Computed values

With at 0 K, the Pockels tensor, we obtain for AlTaO₄ (space group C2/m) a largest component of the clamped Pockels tensor of 0.00 pm/V, a maximum ratio of clamped n³r to the dielectric constant in the field direction of 0.00 pm/V and a maximum clamped electro-optic figure of merit n³r of 0.0 pm/V.

Calculations on LiInGeTe4 (space group I-4) with at 0 K, r2SCAN+rVV10 yield a largest component of the clamped Pockels tensor of 8.76 pm/V, a maximum n³r (clamped) of 185.2 pm/V and a constant-strain n³r normalised by the permittivity along the field for the most favourable direction of 18.42 pm/V.

Calculations on BaH2SiP4O14 (space group P-1) with at 0 K, the Pockels tensor yield a largest component of the clamped Pockels tensor of 0.00 pm/V, a maximum ratio of clamped n³r to the dielectric constant in the field direction of 0.00 pm/V and a maximum clamped electro-optic figure of merit n³r of 0.0 pm/V.

Calculations on anorpiment (As₂S₃) with at 0 K, the Pockels tensor yield a largest component of the clamped Pockels tensor of 0.00 pm/V, a constant-strain n³r normalised by the permittivity along the field for the most favourable direction of 0.00 pm/V and a maximum n³r (clamped) of 0.00 pm/V.